## Rh(hfac)(CO)2 adsorbed on Rh(111) precovered with 15.9 Zn per nm², 1.57 nm² cell, hfac: hexafluoroacetylacetonate
rev-vdW-DF2 results
longest carbon-carbon bond length in the adsorbate: 1.52 angstrom
length of the longest C-F bond within the adsorbed species: 1.37 angstrom

## CoCp(CO)2 adsorbed on Co/Si-terminated CoSi(100) precovered with 1.9 (Cp) per nm², in-plane cell area 1.56 nm²
rev-vdW-DF2 results
remark: an adsorbed state may be short-lived
longest carbon-carbon bond length in the adsorbate: 1.44 angstrom
length of the longest C-O bond within the adsorbed species: 1.22 angstrom

## cyclo[CH2CH2CH2CH2CH2] on ZrAl3(110) (D0₂₃ phase), Al-terminated
rev-vdW-DF2 results
longest carbon-carbon bond length in the adsorbate: 1.55 angstrom